First-principles data

Task: estimate the DFT-PBEsol result for ordered GaP0.25As0.5Sb0.25 (P-42m).
Answer: elastic constant C44 51.19 GPa, Poisson's ratio (Hill average) 0.246, Vickers hardness (empirical estimate) 6.138 GPa, longitudinal speed of sound in a polycrystal 4.837 km/s, transverse speed of sound in a polycrystal 2.806 km/s and elastic Debye temperature 324.2 K

Task: estimate the PET-MAD-S 1.6 (machine-learned potential) result for MoSi4C5 (P3m1).
Answer: elastic constant C44 92.04 GPa and Poisson's ratio (Hill average) 0.248

Q: What does SevenNet-l3i5+D3(BJ) (machine-learned potential) give for BiSbSe3 (R3m)?
A: The elastic constant C44 is 23.91 GPa.

Task: estimate the PET-OMAD-S (machine-learned potential) result for ordered Hf0.5Zr0.5 (R-3m).
Answer: elastic constant C44 19.33 GPa, Poisson's ratio (Hill average) 0.403, longitudinal speed of sound in a polycrystal 3.446 km/s, transverse speed of sound in a polycrystal 1.387 km/s and elastic Debye temperature 167.2 K

Q: What does PET-OMat-S (machine-learned potential) give for TaCo2Al (P4/mmm)?
A: The elastic constant C44 is 99.88 GPa and the Poisson's ratio (Hill average) is 0.314.

Q: What does SevenNet-l3i5 (machine-learned potential) give for BaFe2PAs (I4mm)?
A: The elastic constant C44 is 35.37 GPa, the Poisson's ratio (Hill average) is 0.289, the longitudinal speed of sound in a polycrystal is 4.466 km/s, the transverse speed of sound in a polycrystal is 2.433 km/s and the elastic Debye temperature is 302.3 K.

Task: estimate the SevenNet-0 (machine-learned potential) result for Fe2Co3Ni3 (P4mm).
Answer: elastic constant C44 72.69 GPa and Poisson's ratio (Hill average) 0.369

Q: What does DFT-PBEsol give for In2ScAlO6 (R3)?
A: The elastic constant C44 is 84.30 GPa, the highest zone-centre vibration of the computed cell is 653.5 cm⁻¹, the Poisson's ratio (Hill average) is 0.295, the longitudinal speed of sound in a polycrystal is 7.093 km/s, the transverse speed of sound in a polycrystal is 3.823 km/s and the elastic Debye temperature is 567.3 K.

Q: What does MACE-MPA-0 (machine-learned potential) give for Fe3Ni2 (R-3m)?
A: The elastic constant C44 is 52.52 GPa.

Q: What does PET-OMAD-S (machine-learned potential) give for TiMoN2 (P-6m2)?
A: The elastic constant C44 is 158.2 GPa.

Q: What does MACE-MPA-0 (machine-learned potential) give for ordered InP0.5Sb0.5 (R-3m)?
A: The elastic constant C44 is 34.89 GPa, the Poisson's ratio (Hill average) is 0.324, the longitudinal speed of sound in a polycrystal is 3.635 km/s, the transverse speed of sound in a polycrystal is 1.856 km/s and the elastic Debye temperature is 211.9 K.

Task: estimate the SevenNet-0 (machine-learned potential) result for hafnon (HfSiO4).
Answer: elastic constant C44 94.07 GPa, Poisson's ratio (Hill average) 0.298, longitudinal speed of sound in a polycrystal 7.099 km/s, transverse speed of sound in a polycrystal 3.807 km/s and elastic Debye temperature 569.4 K

Q: What does PET-MAD-S 1.6 (machine-learned potential) give for TaSiC2 (R3m)?
A: The elastic constant C44 is 78.88 GPa.

Q: What does MACE-MPA-0 (machine-learned potential) give for CoAgAl2 (P4/mmm)?
A: The elastic constant C44 is 62.72 GPa.

Q: What does GFN1-xTB (tight binding) give for In3P2As (I-4m2)?
A: The elastic constant C44 is 26.01 GPa, the Poisson's ratio (Hill average) is 0.351, the longitudinal speed of sound in a polycrystal is 4.280 km/s, the transverse speed of sound in a polycrystal is 2.051 km/s and the elastic Debye temperature is 228.7 K.

Q: What does MACE-MPA-0 (machine-learned potential) give for Co2CuAg (P-6m2)?
A: The elastic constant C44 is 40.45 GPa and the Poisson's ratio (Hill average) is 0.339.

Task: estimate the MACE-MPA-0 (machine-learned potential) result for La2AgCuSi2 (P-6m2).
Answer: elastic constant C44 28.28 GPa

Q: What does EAM (force field) give for W2Mo5 (R-3m)?
A: The elastic constant C44 is 138.9 GPa, the Poisson's ratio (Hill average) is 0.304, the longitudinal speed of sound in a polycrystal is 6.095 km/s, the transverse speed of sound in a polycrystal is 3.231 km/s and the elastic Debye temperature is 428.7 K.

Q: What does DFT-PBE give for In2GaAsSb2 (P3m1) (remark: doubtful)?
A: The elastic constant C44 is 20.77 GPa, the Poisson's ratio (Hill average) is 0.323, the Vickers hardness (empirical estimate) is 2.634 GPa, the longitudinal speed of sound in a polycrystal is 3.523 km/s, the transverse speed of sound in a polycrystal is 1.801 km/s and the elastic Debye temperature is 189.6 K.

Task: estimate the PET-OMat-S (machine-learned potential) result for Y2Sc3N5 (I4/mmm).
Answer: elastic constant C44 135.1 GPa

Task: estimate the DFT-PBE result for ordered SnS1.5Se0.5 (R-3m).
Answer: elastic constant C44 21.38 GPa, Poisson's ratio (Hill average) 0.230, longitudinal speed of sound in a polycrystal 3.867 km/s, transverse speed of sound in a polycrystal 2.289 km/s and elastic Debye temperature 255.6 K

Task: estimate the PET-OMat-S (machine-learned potential) result for Al2NP (P3m1).
Answer: elastic constant C44 53.94 GPa, Poisson's ratio (Hill average) 0.279, Vickers hardness (empirical estimate) 8.879 GPa, longitudinal speed of sound in a polycrystal 8.441 km/s, transverse speed of sound in a polycrystal 4.673 km/s and elastic Debye temperature 625.0 K

Q: What does DFT-PBEsol give for ScInAlGaO6 (R3)?
A: The elastic constant C44 is 82.35 GPa, the highest zone-centre vibration of the computed cell is 662.2 cm⁻¹, the energy of mixing from ScInGa2O6 and ScInAl2O6 in the R3 structure is 3.680 meV/atom, the Poisson's ratio (Hill average) is 0.313, the longitudinal speed of sound in a polycrystal is 7.544 km/s and the transverse speed of sound in a polycrystal is 3.938 km/s.

Task: estimate the SevenNet-l3i5 (machine-learned potential) result for ordered AlP0.5Sb0.375As0.125 (R3m).
Answer: elastic constant C44 27.23 GPa, highest zone-centre vibration of the computed cell 375.0 cm⁻¹ and energy of mixing from Al2PAs and Al2PSb in the R3m structure 11.46 meV/atom